With transition-state theory on HSE06-D3(BJ)//r²SCAN+rVV10, we obtain for the reaction Ge2H6(g) + H* → GeH3* + GeH4(g) (exchange with a surface group; the molecule's Ge atom gives one of its own H atoms to the leaving group, and takes the surface's) at a surface Si atom on H-covered Si(110) (1.25 nm² cell) (remark: not checked against measurements; a lower path may exist) a log k (base 10, s⁻¹) referenced to the adsorbed state, T = 800 °C of 6.2 and a log k (base 10, s⁻¹) referenced to the adsorbed state, T = 1000 °C of 7.3.